DFT results

Within rev-vdW-DF2, lone molybdenum adatom on suspended monolayer 1H-TaS2 with one oxygen dopant replacing an S atom of the upper face (remark: not checked against measurements) is found to have a barrier to pass through the sheet from its deepest site of 2.86 eV. an unsupported 4-cation-layer slab model of the rutile (P42/mnm) TiO2 (110) surface (without adsorbed species) was studied in LDA on r2SCAN+rVV10 geometries (remark: not checked against measurements; these methods wrongly put other TiO2 phases below rutile), where its energy relative to the bulk rutile (P42/mnm) phase equals 230.0 meV per cation. the transition structure for the gas-phase addition of NH3 to the OSiH2OSiH2OSiH2 ring to form NH2SiH2OSiH2OSiH2OH (singlet path; second reactant: a molecular model of a siloxane ring of three Si; surface modeled: silica) was studied in ωB97X-D3(BJ), where its H-N distance (breaking bond) equals 1.11 Å, its H-N Mayer bond order (breaking bond) equals 0.76, its Si-O distance (breaking bond) equals 2.39 Å, its Si-O Mayer bond order (breaking bond) equals 0.28, its H-O distance (forming bond) equals 1.43 Å and its H-O Mayer bond order (forming bond) equals 0.23. interstitial C at the asymmetric 70° grain boundary (10 -6 -4 1)/(8 -6 -2 -9) in hcp Ru (site ranked 49 of 94 from the most stable by a learned potential, 0.99 solute atoms per nm²) was studied in RPBE (remark: not checked against measurements), where its segregation energy from its most stable site in bulk Ru (negative if bound) equals -0.38 eV. the second transition state (TS2) on the pathway in which OH⁻ attacks GeH2(OH)-SiH3 (a cluster representing SiGe) in water and breaks its Ge–Si bond (3 further explicit waters, etchant at 1 mol/L, associative path; at this point: Ge-Si breaks) was studied in B3LYP-D4/C-PCM, where its Ge-Si distance (bond to the leaving group) equals 3.147 Å and its magnitude of the imaginary frequency equals 109 cm-1. C on Si's site next to P on Si's site in β-Si3N4 (space group P63/m) (charge 0, spin 1/2, about C1 symmetry, nucleus: N with 1 P at 1.54 Å and 1 Si at 1.66 Å, 2.51 Å from the atom with the most spin) was studied in r2SCAN on HSE06 geometries, where its quadrupole coupling eQVzz/h of ¹⁴N equals 2.12 MHz and its net spin on the atom (in its Voronoi cell) equals 0.026 electrons. Within dielectric-dependent range-separated hybrid r2SCAN, Sc substituting for Mo in free-standing monolayer 2H-MoTe2 (remark: such values missed their lab check) is found to have a transition level above valence band (0/-1) of 0.95 eV, a transition level below conduction band (0/-1) of 0.95 eV, a transition level relative to the vacuum level (0/-1) of -4.45 eV, a transition level above valence band (-1/-2) of 1.62 eV, a transition level below conduction band (-1/-2) of 0.29 eV and a transition level relative to the vacuum level (-1/-2) of -3.78 eV. A fluorine interstitial adjacent to a hydrogen interstitial in zincblende SiGe (an ordered alloy, charge 0, C3v symmetry, local vibrational mode: the 4th highest of 5, 2-fold degenerate, in a phonon gap) was studied in r2SCAN (remark: its lab check passed, but had no case like this), where its harmonic wavenumber equals 276 cm-1. The reaction Hf(NMe2)4 → HfC8H24N4(H)* (in which the surface's O-H bond parts, with what it took from the surface in brackets; Hf(NMe2)4 = tetrakis(dimethylamido)hafnium) at a full inhibitor layer of 1,2,4-triazole (bound by triazole + OH* → C2H2N3* + H2O; 4.2 per nm²), less one molecule per cell, on amorphous HfO2 surface bearing 6.7 OH groups per nm² (cell footprint 1.19 nm²) was studied in r2SCAN+rVV10 (remark: not checked against measurements; one patch of a glass that a learned potential made; other bonds change too), where its reaction energy (from the separated reactants to the adsorbed products) equals -2.01 eV. Within PBE0-D3(BJ)//ωB97X-D3(BJ), e + AsOBr3 → O + AsBr3+ + 2e (dissociative ionization, gas phase) (remark: not checked against measurements) is found to have a thermochemical threshold energy at 0 K of 12.55 eV. Within ωB97M-V/SMD//B3LYP-D4, aqueous-phase B–O bond scission by HF2⁻ in the borosilicate glass model cluster [B(OH)3-OSiH3]⁻ (3 additional explicit water molecules, 1 M etchant, dissociative pathway) (remark: this method missed its lab check; continuum solvation is poor at so high a charge) is found to have a Gibbs energy of the reactant complex relative to the separated reactants (25 °C) of 18.3 kJ/mol, a Gibbs energy of the first transition state relative to the separated reactants (B-O breaks and H transfer, 25 °C) of 41.9 kJ/mol, a Gibbs energy of the intermediate relative to the separated reactants (with the bond broken and nothing in its place, 25 °C) of 0.0 kJ/mol, a Gibbs energy of the second transition state relative to the separated reactants (B-F forms, 25 °C) of 31.7 kJ/mol and a Gibbs energy of the product complex relative to the separated reactants (25 °C) of 2.8 kJ/mol. CH3F_ads on molybdenum (321) was studied in rev-vdW-DF2 (remark: this method missed its lab check), where its adsorption energy (negative if bound) equals -0.49 eV and its formation energy (against CH4(g), HF(g) and H2(g)) equals 0.62 eV.